First-principles data

1. chalcopyrite-type ZGP: HSE theoretical smallest valence-to-conduction band separation at the same k-point 2.06 eV, density 4.13 g/cm^3, energy relative to the most stable decomposition products -36 meV atom⁻¹ [experiment: smallest direct gap = 2.37 eV (chalcopyrite, 300 K, A transition, pseudodirect material), density = 4.17 g/cm³ (chalcopyrite)]
2. Hf6CO [P-31c]: r²SCAN resistivity ρ at 300 K 61 μΩ cm
3. MnAl2O4 [Imma]: r²SCAN absorption length at 30.4 nm (TDDFT) 17.8 nm, absorption length at 58.4 nm (TDDFT) 6.0 nm, R(30.4 nm) from TDDFT 1.25 %, R(58.4 nm) from TDDFT 21.2 %
4. CuScTe2 [R3m]: r²SCAN K0 60 GPa
5. Zr5N6 [C2/m]: isotropic Eliashberg theory in PBEsol Tc (isotropic Migdal–Eliashberg) 7.6 K
6. Cu3NbTe2Se2 [Cmm2]: r²SCAN phonon thermal conductivity κph in the direction where it is highest, from the Boltzmann equation with r2SCAN at 300 K 4.97 W/(m·K)
7. MgSnAsP [I212121], temperature: 300, mass of: As, mass: 31.0: Boltzmann equation in r2SCAN, with As's mass set to 31 coherence fraction κC/(κP + κC) at 300 K from r2SCAN BTE calculations with one element's mass modified 0.61 %, relative weight of four-phonon processes in the scattering of heat-conducting phonons at 300 K after changing the mass of one atomic species (r2SCAN Boltzmann transport) 8.5 %, mean free path Λ50 at which the normalized cumulative κ_lat reaches 0.5 (r²SCAN BTE, one element's mass modified, T = 300 K) 242.4 nm, κph,a (300 K, r2SCAN BTE, modified mass for one atomic species) 15.34 W/(m·K), phonon thermal conductivity along the b axis at T = 300 K from r²SCAN Boltzmann transport calculations with the mass of one atomic species modified 16.16 W/(m·K), c-axis lattice thermal conductivity at 300 K from the Boltzmann transport equation in r2SCAN with the atomic mass of one element altered 17.76 W/(m·K)
8. Sc2V4O9 [P-3c1]: r²SCAN net spin moment 0.0 μ_B/atom